DFT results

MoCl5 adsorbed on a full inhibitor layer of ethanol (bound by EtOH → C2H5O* + ½ H2; 5.7 per nm²) on clean Ru(0001) surface (1.57 nm² cell) was studied in r²SCAN+rVV10 (remark: it binds more strongly between the inhibitors; the adsorbed precursor is ionized, so this holds only at about one per cell), where its closest Cl···H contact, Cl of the molecule to H of an inhibitor equals 2.74 Å, its precursor Mo height above the top non-hydrogen atom of the undisturbed layer equals 2.3 Å and its Bader net charge of the adsorbate equals -0.78 e.
WCl5 adsorbed on a full inhibitor layer of acetic acid (bound by AcOH → C2H3O2* + ½ H2; 7.4 per nm²) on bare W(110) (1.48 nm² cell) was studied in r²SCAN+rVV10 (remark: the adsorbed precursor is ionized, so this holds only at about one per cell), where its closest Cl···H contact, Cl of the molecule to H of an inhibitor equals 2.68 Å, its precursor W height above the top non-hydrogen atom of the undisturbed layer equals 3.5 Å and its Bader net charge of the adsorbate equals -0.65 e.